Crystal  Symmetry  Theory  Result
UIrSi  Pnma  PBEsol  electronic density of states near the Fermi level (within about 0.4 eV) 1.707 states/eV per atom; degree of spin polarisation around EF 42.73 %; largest single-site spin moment (m_max) 0.992 μ_B
Ba2GeTe4  P21/m, no. 11  PBEsol  hole conductivity effective mass (directional harmonic mean) 0.198 mₑ; arithmetic mean of the Voigt and Reuss shear moduli 10.12 GPa; Young's modulus E in the Hill approximation 26.87 GPa; ω_max(Γ) of the simulation cell 229.4 cm⁻¹; isotropic Poisson ratio (VRH) 0.327; longitudinal acoustic velocity (polycrystalline average) 2.659 km/s